[r2SCAN+rVV10] iron tetrachloride [Cmmm, No. 65]: volumetric mass density = 2.87 g cm⁻³, signed distance to the hull of all other phases (positive above) = 139 meV/atom, E_coh = 2.86 eV/atom
[r2SCAN+rVV10] cesium tetrabromomercurate [P2_1/c, No. 14]: volumetric mass density = 4.76 g cm⁻³, signed distance to the hull of all other phases (positive above) = 3 meV/atom, E_coh = 2.61 eV/atom